Computed values

When a (110)-oriented surface of rock-salt SeSn is calculated with r²SCAN+rVV10, the surface formation energy is 0.36 J/m².